Calculated properties

## Ti3Ni2Au3 [P-62m, hexagonal], 197Au Mössbauer spectrum
DFT (r2SCAN) results
quadrupole splitting (QS) at the Au site: 2.95 mm/s
main component V_zz of the EFG tensor at Au: 25.6 ×10²¹ V/m²
EFG asymmetry (Au): 0.75

## Ca2Ir2Ge2B [C2/m, monoclinic], 193Ir Mössbauer spectrum
DFT (r2SCAN) results
quadrupole splitting (QS) at the Ir site: 0.80 mm/s
main component V_zz of the EFG tensor at Ir: 4.93 ×10²¹ V/m²
EFG asymmetry (Ir): 0.55

## SmIrGe2 [Immm], 193Ir Mössbauer spectrum
DFT (r2SCAN) results
quadrupole splitting (QS) at the Ir site: -2.72 mm/s
main component V_zz of the EFG tensor at Ir: -16.0 ×10²¹ V/m²
EFG asymmetry (Ir): 0.80

## Ca2AuGa5 [Cmcm, orthorhombic], 197Au Mössbauer spectrum
DFT (r2SCAN) results
quadrupole splitting (QS) at the Au site: 3.45 mm/s
main component V_zz of the EFG tensor at Au: 32.5 ×10²¹ V/m²
EFG asymmetry (Au): 0.08

## LaAuIn [Pnma, orthorhombic], 197Au Mössbauer spectrum
DFT (r2SCAN) results
quadrupole splitting (QS) at the Au site: 1.59 mm/s
main component V_zz of the EFG tensor at Au: 14.7 ×10²¹ V/m²
EFG asymmetry (Au): 0.34

## Hf2ZrIr [Cmcm, orthorhombic], 193Ir Mössbauer spectrum
DFT (r2SCAN) results
quadrupole splitting (QS) at the Ir site: 5.85 mm/s
main component V_zz of the EFG tensor at Ir: 36.2 ×10²¹ V/m²
EFG asymmetry (Ir): 0.55

## LaRhIrAs2 [P4/nmm, tetragonal], 193Ir Mössbauer spectrum
DFT (r2SCAN) results
quadrupole splitting (QS) at the Ir site: -0.74 mm/s
main component V_zz of the EFG tensor at Ir: -4.81 ×10²¹ V/m²
EFG asymmetry (Ir): 0.00

## Ca4IrPt [C2/c, monoclinic], 193Ir Mössbauer spectrum
DFT (r2SCAN) results
quadrupole splitting (QS) at the Ir site: -4.73 mm/s
main component V_zz of the EFG tensor at Ir: -30.4 ×10²¹ V/m²
EFG asymmetry (Ir): 0.21

## Pd8Au2In [C2/m, monoclinic], 197Au Mössbauer spectrum
DFT (r2SCAN) results
quadrupole splitting (QS) at the Au site: 0.09 mm/s
main component V_zz of the EFG tensor at Au: 0.80 ×10²¹ V/m²
EFG asymmetry (Au): 0.33

## HfRhIrSn [I-4m2, tetragonal], 193Ir Mössbauer spectrum
DFT (r2SCAN) results
quadrupole splitting (QS) at the Ir site: -1.45 mm/s
main component V_zz of the EFG tensor at Ir: -9.38 ×10²¹ V/m²
EFG asymmetry (Ir): 0.00

## Sc4Ir2Au [R-3m, rhombohedral], 193Ir Mössbauer spectrum
DFT (r2SCAN) results
quadrupole splitting (QS) at the Ir site: 0.22 mm/s
main component V_zz of the EFG tensor at Ir: 1.40 ×10²¹ V/m²
EFG asymmetry (Ir): 0.00

## AuRhF5 [C2/c, monoclinic], 197Au Mössbauer spectrum
DFT (r2SCAN) results
quadrupole splitting (QS) at the Au site: -1.53 mm/s
main component V_zz of the EFG tensor at Au: -13.7 ×10²¹ V/m²
EFG asymmetry (Au): 0.54

## Ba8CuAu3 [R-3m, rhombohedral], 197Au Mössbauer spectrum
r²SCAN+rVV10 results
quadrupole splitting (QS) at the Au site: 0.28 mm/s
main component V_zz of the EFG tensor at Au: 2.68 ×10²¹ V/m²
EFG asymmetry (Au): 0.05

## MgIrB [P-6m2, hexagonal], 193Ir Mössbauer spectrum
DFT (r2SCAN) results
quadrupole splitting (QS) at the Ir site: -1.53 mm/s
main component V_zz of the EFG tensor at Ir: -9.92 ×10²¹ V/m²
EFG asymmetry (Ir): 0.00

## Au(H5O2)(NO3)4·H2O [C2/c, monoclinic], 197Au Mössbauer spectrum
r²SCAN+rVV10 results
quadrupole splitting (QS) at the Au site: 0.25 mm/s
main component V_zz of the EFG tensor at Au: 2.11 ×10²¹ V/m²
EFG asymmetry (Au): 0.89

## MnAu2Zn5 [I4/mmm, tetragonal], 197Au Mössbauer spectrum
DFT (r2SCAN) results
quadrupole splitting (QS) at the Au site: 0.69 mm/s
main component V_zz of the EFG tensor at Au: 6.48 ×10²¹ V/m²
EFG asymmetry (Au): 0.00